Relaxed structures from a DFT study of Be on Ga's site next to a vacancy of O in Ga2O3 (C2/m)

They can include metastable forms and reference structures, such as a clean host or a free molecule. Learned potentials proposed many of the starting structures, and made any amorphous part.

A periodic cell (BeGa67O101, charge -1), relaxed in r2SCAN:
169
Lattice="-3.3555 -4.5596 -11.2827 -1.3864 -12.1589 5.6413 -10.8701 6.0794 -5.6413" pbc="T T T"
Ga -13.522 1.523 -15.261
O -13.04 -4.568 -13.493
O -13.059 -1.524 -13.484
O -13.053 1.518 -13.492
Ga -10.172 -2.979 -12.939
Ga -10.161 0.132 -12.941
O -9.196 -4.522 -12.654
O -9.203 -1.439 -12.657
Ga -13.41 -6.086 -12.337
Ga -13.379 -3.054 -12.322
Ga -13.376 0.006 -12.323
O -11.526 -6.078 -11.654
O -5.396 -4.559 -11.643
O -11.509 -3.034 -11.634
O -11.505 0.012 -11.641
O -13.594 -7.603 -10.946
O -7.444 -6.084 -10.916
O -13.579 -4.562 -10.927
O -7.451 -3.04 -10.917
O -13.568 -1.526 -10.918
Ga -11.691 -10.614 -10.222
Ga -11.716 -7.603 -10.239
Ga -5.556 -6.08 -10.238
Ga -11.692 -4.59 -10.21
Ga -5.562 -3.038 -10.238
Ga -11.68 -1.537 -10.221
Ga -11.683 1.523 -10.241
O -9.8 -7.604 -9.919
O -3.645 -6.08 -9.91
O -9.77 -4.584 -9.906
O -9.771 -1.544 -9.897
O -9.787 1.498 -9.888
Ga -8.789 -9.105 -9.619
Ga -8.791 -6.102 -9.619
Ga -8.781 -3.065 -9.606
Ga -8.786 -0.016 -9.615
O -12.025 -12.133 -9.073
O -12.047 -9.112 -9.086
O -5.881 -7.602 -9.065
O -12.048 -6.094 -9.083
O -5.906 -4.565 -9.077
O -12.025 -3.069 -9.068
O -5.907 -1.526 -9.074
O -12.031 -0.018 -9.075
O -12.036 3.035 -9.067
O -8.351 -12.079 -7.829
O -8.313 -8.986 -7.848
O -8.315 -6.217 -7.847
O -8.349 -3.122 -7.826
O -8.332 -0.039 -7.836
Ga -5.446 -10.648 -7.309
Ga -11.509 -8.823 -7.292
Ga -5.334 -7.605 -7.304
Ga -11.507 -6.379 -7.291
Ga -5.434 -4.558 -7.303
Ga -11.549 -3.171 -7.296
Ga -5.43 -1.523 -7.301
Ga -11.558 -0.061 -7.304
Ga -11.56 3.009 -7.302
Be -8.005 -7.601 -7.158
O -4.45 -12.167 -7.034
O -10.597 -10.469 -7.033
O -4.412 -9.15 -7.024
O -4.411 -6.063 -7.018
O -10.597 -4.731 -7.033
O -4.436 -3.043 -7.02
O -10.589 -1.601 -7.013
O -10.583 1.479 -7.003
O -10.583 4.541 -7.016
Ga -8.681 -13.624 -6.683
Ga -8.7 -10.521 -6.664
Ga -8.697 -4.679 -6.666
Ga -2.518 -3.042 -6.688
Ga -8.675 -1.574 -6.684
Ga -8.667 1.498 -6.69
O -6.785 -7.602 -6.116
O -6.785 -13.673 -6.007
O -6.777 -10.636 -6.016
O -12.92 -9.126 -5.984
O -12.924 -6.074 -5.991
O -6.772 -4.565 -6.017
O -6.778 -1.529 -6.007
O -6.777 1.517 -6.001
O -8.839 -12.17 -5.272
O -2.71 -4.573 -5.275
O -8.837 -3.029 -5.275
O -2.718 -1.523 -5.282
O -8.832 -0.003 -5.278
O -8.829 3.04 -5.276
O -8.813 -9.23 -5.214
O -8.812 -5.968 -5.216
Ga -6.954 -12.153 -4.599
Ga -6.988 -9.12 -4.615
Ga -13.081 -7.607 -4.608
Ga -6.987 -6.073 -4.615
Ga -6.95 -3.04 -4.601
Ga -6.946 0.009 -4.593
Ga -6.94 3.06 -4.589
O -5.038 -15.2 -4.271
O -5.038 -12.162 -4.284
O -5.056 -9.109 -4.298
O -11.146 -7.607 -4.342
O -5.055 -6.086 -4.291
O -11.182 -4.554 -4.255
O -5.035 -3.033 -4.272
O -11.168 -1.517 -4.264
O -5.036 0.013 -4.259
O -11.159 1.521 -4.263
Ga -4.044 -13.678 -3.984
Ga -4.063 -10.63 -3.994
Ga -10.165 -9.135 -3.994
Ga -4.056 -7.598 -3.988
Ga -10.168 -6.077 -4.002
Ga -4.062 -4.566 -3.989
Ga -10.175 -3.044 -3.985
Ga -4.046 -1.513 -3.98
Ga -10.167 -0.002 -3.978
Ga -10.163 3.04 -3.976
O -7.286 -7.596 -3.458
O -7.261 -10.655 -3.423
O -7.257 -4.538 -3.427
O -7.283 -1.507 -3.438
O -7.285 1.541 -3.432
O -3.584 -13.679 -2.212
O -3.606 -10.629 -2.219
O -9.729 -9.133 -2.202
O -3.589 -7.596 -2.213
O -9.728 -6.095 -2.214
O -3.593 -4.556 -2.211
O -9.707 -3.046 -2.213
O -3.587 -1.502 -2.201
O -3.594 1.557 -2.196
Ga -6.813 -10.643 -1.654
Ga -6.833 -7.591 -1.677
Ga -6.819 -4.54 -1.657
Ga -6.827 -1.491 -1.663
O -5.827 -12.165 -1.361
O -5.841 -9.108 -1.372
O -5.838 -6.073 -1.373
O -11.975 -4.568 -1.376
O -5.834 -3.014 -1.363
Ga -3.907 -12.157 -1.054
Ga -3.927 -9.118 -1.052
Ga -3.928 -6.078 -1.051
Ga -10.059 -4.57 -1.062
Ga -3.925 -3.03 -1.051
Ga -10.056 -7.607 -1.049
Ga -3.932 0.023 -1.044
O -2.035 -9.135 -0.368
O -8.165 -7.597 -0.366
O -2.036 -6.088 -0.365
O -8.173 -4.561 -0.376
O -2.035 -3.046 -0.36
O -4.104 -10.628 0.357
O -4.09 -7.595 0.358
O -10.226 -6.083 0.352
O -4.089 -4.553 0.361
Ga -2.206 -10.656 1.029
Ga -2.202 -7.607 1.039
Ga -2.199 -4.562 1.041
O -6.416 -9.1 1.379
O -6.413 -6.063 1.372
Ga -5.429 -10.625 1.666
Ga -5.422 -7.58 1.672
O -2.562 -12.171 2.209
O -2.571 -9.121 2.199
O -2.557 -6.077 2.199
Ga -2.088 -12.174 3.975
Ga -2.093 -9.127 3.969
